Crystal & Case & Functional & Remark & Log10 of the net rate per site in s⁻¹, ignoring competing reactions (150 °C) & Log10 of the net rate per site in s⁻¹, ignoring competing reactions (250 °C) & Log10 of the net rate per site in s⁻¹, ignoring competing reactions (350 °C) \\
\hline
non-crystalline SiO$_2$ with 4.1 surface OH groups per square nanometer & reaction O-H* + Ru(dmpd)2 → O-Ru(dmpd)* + Hdmpd (Ru(dmpd)2 = bis(2,4-dimethylpentadienyl)ruthenium) at a full inhibitor layer of bis(dimethylamino)dimethylsilane (bound by SiMe2(NMe2)2 + H* → SiC4H12N* + C2H7N; 2.1 per nm²), 1.45 nm² surface unit cell, gas-phase pressure of 10 Pa & transition-state theory on rev-vdW-DF2//r2SCAN+rVV10 & not checked against measurements; from a constrained structure, not a true saddle; one patch of a glass that a learned potential made; the separated products may be too high; the slab has a lower form; with estimated vibrations & -15.7 & -13.0 & -11.2 \\